Simulation summary

Pt2 Si1 [I4/mmm, tetragonal], unsupported Ø 0.45 nm nanowire with [100] axial orientation, made, 4 atoms per unit cell, composition Pt2Si2, T = 300 K, transport along the wire axis by PBEsol on rescaled r2SCAN geometries (remark: not checked against measurements) -> ballistic conductance 1.47 G₀, ballistic conductance per cross-sectional area 0.732 ×10¹⁵ S/m², ratio to the bulk's ballistic conductance per area 1.46, ratio to the bulk's conductivity (at the same constant relaxation time) 0.578
(101)-oriented α-cristobalite SiO2 with a single-silanol surface concentration of 4.9 × 10¹⁴ cm⁻², O atom (in a molecule with no bond to the surface; bonded to B and C; accepting an H bond from O; one of 3 alike) of intact adsorbed B(OMe)3, coverage 0.61 × 10¹⁴ cm⁻² by HSE06 ΔSCF on r2SCAN+rVV10 geometries (remark: not checked against measurements) -> core-level O 1s binding-energy shift (relative to O bonded to B and C in gaseous B(OMe)3) 0.71 eV
Al1 Sb1 [F-43m, cubic], gallium on the aluminum sublattice at the Al-core 90° Shockley partial dislocation, Burgers vector 1/6⟨112⟩, line along ⟨110⟩, glide plane (111), core structure: glide set, with the double-period reconstruction, one defect per 17.5 Å of line by r2SCAN (remark: this method missed its lab check in Si) -> binding energy to the dislocation (positive if they attract, Fermi level 0.31 eV above the valence band) 0.23 eV, binding energy to the dislocation (positive if they attract, Fermi level 0.85 eV above the valence band) 0.23 eV
hydrogen loss from adsorbed SiH3N(CH3)2 (SiH3N(CH3)2* → SiH2N(CH3)2* + H*) on the Si-terminated C54-TiSi2(111) slab carrying 1.7 preadsorbed C6H6/nm², 1.82 nm² surface supercell by harmonic transition-state theory on RPBE//rev-vdW-DF2 (remark: any barrier to entering the layer is left out; may be too fast, as any rise to the separated fragments isn't counted) -> log10 of the reaction probability per collision from the gas (300 °C, if the layer doesn't block it) -5.6
amorphous oxide of In and Ga in the atomic ratio 1:2, O atom (bonded to 1 In and 2 Ga; 3.82 Å from the defect) at interstitial H (charge +1; as a hydroxyl; nearest metals Ga at 2.4 Å, In at 2.6 Å, In at 2.7 Å, In at 3.0 Å and Ga at 3.1 Å) by r2SCAN (remark: such values missed their lab check; a learned potential made the glass) -> quadrupole coupling C_Q of ¹⁷O 5.12 MHz, field-gradient asymmetry η 0.47
bare (0001)-oriented slab of hexagonal La2O3, S atom (in SH; bonded to H, and to 3 La of the surface) of reacted H2S (split into SH (on La) and H (on O)), coverage 0.83 × 10¹⁴ cm⁻² by r2SCAN on r2SCAN+rVV10 geometries (remark: other products may be lower; a little less sure, as it converged slowly) -> Bader charge of S (with the core hole, counting its charge) -0.39 e, adsorbate's gain of Bader electrons with the core hole (which overstates the charge transfer) 0.25
3C-SiC [F-43m], Re on Si's site, charge +1, 2 unpaired electrons, no free-carrier scattering, 1e20 defects/cm³ by r2SCAN + T-matrix and Boltzmann transport (remark: this method missed its lab check on dopants that give free carriers; the defect's scattering is probably a little low; leaves out scattering by the defect's spin or reorientation) -> lattice thermal conductivity at 200 K 205 W/(m K), lattice thermal conductivity at 400 K 145 W/(m K), lattice thermal conductivity at 600 K 110 W/(m K)
amorphous Ga-Zn oxide (Ga:Zn = 1:1), Ga atom (bonded to 4 O; 3.89 Å from the defect) at interstitial H (charge -1; as H on metal; nearest metals Zn at 1.6 Å, Zn at 1.7 Å, Ga at 3.2 Å, Ga at 3.2 Å and Ga at 3.5 Å) by r2SCAN (remark: such values missed their lab check; a learned potential made the glass; usually not the lowest form at this charge; includes a lasting rearrangement of the glass) -> quadrupole coupling C_Q of ⁷¹Ga 15.5 MHz, field-gradient asymmetry η 0.70
Ga1 P1, vacancy-Mg pair (Vac_P–Mg_Ga), charge -1, spin 1/2, about Cs symmetry, nucleus: P with 4 Ga at 2.35 to 2.38 Å, 2.38 Å from the atom with the most spin, mean of 2 alike by PBEsol on HSE06 geometries (remark: the isotropic part lacks core polarization; in a test radical the isotropic part was over 25% off the all-electron value) -> isotropic ³¹P hyperfine coupling a 126 MHz, axial ³¹P hyperfine coupling b (A∥ = a + 2b) 17.7 MHz
interstitial H near the interface of pseudomorphic In0.5Ga0.5P on GaAs(001), 7.1 Å into the GaAs from interface 1, bonded to 1 As + 1 Ga at charge +1, bonded to 1 Ga at charge -1 by HISS (remark: one site in one model; the same calculation in HSE06 missed its lab check) -> transition level above valence band of GaAs (+1/-1) 1.03 eV
SiH3(NMe2) adsorbed on GaAs(100)-(2×2), ending in As-S pairs, coverage 0.78 per nm², intact by RPBE-D3//r2SCAN+rVV10 (remark: not checked against measurements) -> adsorption energy (negative if bound) -0.50 eV
Al(CH3)Cl2* dissociation to Al(CH3)Cl* and Cl* on the Al/Co-terminated CoAl(110) surface at a preadsorbed Al coverage of 13.2 nm⁻², 0.91 nm² surface supercell by harmonic transition-state theory on optB88-vdW//rev-vdW-DF2 (remark: the same calculation in rev-vdW-DF2 missed its lab check on clean surfaces' barriers; the saddle has no imaginary mode on a rigid slab; may be too fast, as any rise to the separated fragments isn't counted; a reactant or product has no intact minimum; further bonds break past the saddle) -> log10 of the reaction probability per collision from the gas (300 °C) 0.0
glassy In2O3, O atom (bonded to 3 In at 2.06 to 2.22 Å), no defects, quench #7 by HSE06 on r2SCAN geometries (remark: such values missed their lab check; a learned potential made the glass) -> quadrupole coupling C_Q of ¹⁷O -1.63 MHz
a-Al2O3 (7.2 F/nm²), etch step *AlF + *O + HF(g) + HF(g) → *AlF-F + *O-H + HF(g) (HF splitting its H-F bond over AlF and O, with a second HF as the proton's relay), at a site with one Al, initially bonded to F at 1.78 Å and to O at 1.80, 1.88, 1.88 and 1.88 Å, 1.11 nm² cell by RPBE//r2SCAN+rVV10 (remark: not checked against measurements; a better way to the gas may need less; a higher saddle may lie on the way; a lower path may exist; one patch of a glass that a learned potential made; one site of one small amorphous model; the surface is metastable, as it has a lower form) -> overall barrier (largest rise from any state to a later one, desorption included) 0.67 eV
Ga1 N1, Ta interstitial, spin state with total moment 1 μB for defect charge +4 and 0 μB for defect charge +3, metastable form of the defect at charge +4 by r2SCAN (remark: the same atoms are lower as another defect; an unsure charge correction; this method missed its lab check) -> transition level above valence band (+4/+3) 0.23 eV, transition level below conduction band (+4/+3) 2.14 eV
Ni1 Si1 [Pnma, orthorhombic], randomly distributed substitutional Sn on Si sites, Si-site fraction 24%, overall site fraction 12.0/100, no phonons, direction-averaged by r2SCAN + Kubo-Greenwood on PBEsol geometries -> residual resistivity 28.4 μΩ cm, residual resistivity per defect concentration 2.4 μΩ cm per % of sites